Zr3Ti3NbN7 (zirconium titanium niobium nitride) (space group R3m); PBEsol; formation energy -1.78 eV per atom
AgCo2NiF8 (silver cobalt nickel fluoride) (space group Cmmm); r2SCAN+rVV10 (remark: not the ground state); formation energy -2.04 eV per atom
Ag4Au4Al intermetallic (space group Cm); r2SCAN+SOC; formation energy -0.12 eV per atom
Bi2Sb2Ga2Te9 (space group C2/m); LDA (remark: doubtful: it includes the strain energy of another functional's geometry); formation energy -0.13 eV per atom
RbKCs2Te4Se2 (space group Cm); LDA (remark: doubtful: it includes the strain energy of another functional's geometry); formation energy -0.74 eV per atom
Pt4Se3SO16 (space group Imm2); r²SCAN; formation energy -0.59 eV per atom
Ni4Zr3Si3Ge (space group Imm2); PBEsol; formation energy -0.94 eV per atom
Ba2PtNi intermetallic (space group R3m); LDA (remark: doubtful: it includes the strain energy of another functional's geometry); formation energy -0.35 eV per atom
SrYPb6 intermetallic (space group Fm-3m); r²SCAN; formation energy -0.42 eV per atom
V2Se (vanadium selenide) (space group P4/nmm), 2D sheet, 1 layer; rVV10; formation energy -0.33 eV per atom
SnSi3Ge2C2 (space group Pm); r²SCAN; formation energy 0.60 eV per atom
strontium orthosilicate (space group Fddd); PBEsol; formation energy -3.09 eV per atom; vs lab value: Sr2SiO4 (phase not stated): formation enthalpy = -2304.5 kJ/mol (298 K)
Ba4MgIn intermetallic (space group P4/mmm); PET-MAD-S 1.6 (machine-learned potential); formation energy -0.23 eV per atom
MgNb3O8 (space group Cm); PBEsol; formation energy -2.71 eV per atom
Sn2PtS6 (space group C2/m), sheet, 1 layer; rev-vdW-DF2; formation energy -0.45 eV per atom
MgY8S4 (magnesium yttrium sulfide) (space group I4/m); LDA (remark: doubtful: it includes the strain energy of another functional's geometry); formation energy -1.42 eV per atom
Y5Pt4 intermetallic (space group C2/m); PBEsol; formation energy -1.07 eV per atom
Au2Ag3Zn6 intermetallic (space group C2/m); PET-OMat-S (machine-learned potential); formation energy -0.06 eV per atom
Sc2SbSe (space group R-3m); r²SCAN (remark: doubtful: it includes the strain energy of another functional's geometry); formation energy -1.45 eV per atom
Fr5Cl2I3 (space group C2/m); HSE06; formation energy -1.79 eV per atom
α-zinc orthovanadate; LDA (remark: doubtful: it includes the strain energy of another functional's geometry); formation energy -2.23 eV per atom
Hf5Ti2C3N4 (space group R3m); rev-vdW-DF2 (remark: doubtful: it includes the strain energy of another functional's geometry); formation energy -1.55 eV per atom
Y3La3P2As4 (space group C2); r²SCAN; formation energy -1.83 eV per atom
SrAuAg (space group Pnma); PET-OMat-S (machine-learned potential); formation energy -0.56 eV per atom
Fe3Pt2 intermetallic (space group I4/mmm); r²SCAN; formation energy -0.26 eV per atom
CaCs2I3Cl (space group Immm); PET-MAD-S 1.6 (machine-learned potential); formation energy -2.13 eV per atom
Rh3Pt intermetallic (space group P4/mmm); r²SCAN; formation energy -0.02 eV per atom
Y2Ge3 (yttrium germanide) (space group Immm); optB88-vdW (remark: doubtful: it includes the strain energy of another functional's geometry); formation energy -0.78 eV per atom
Mn2FeGeN (space group I4/mcm); BEEF-vdW (remark: doubtful: a missing or small moment may come from starting with too little spin, or none); formation energy -0.12 eV per atom
CaZn2GaSi (calcium zinc gallium silicide) (space group I-4m2); PET-OMat-S (machine-learned potential); formation energy -0.26 eV per atom
rutile-type silicon dioxide; MACE-MPA-0 (machine-learned potential); formation energy -2.78 eV per atom; vs lab value: formation enthalpy = -874.4 kJ/mol (stishovite, 298 K)
Ga6AsP4Sb (space group P1); r²SCAN; formation energy -0.29 eV per atom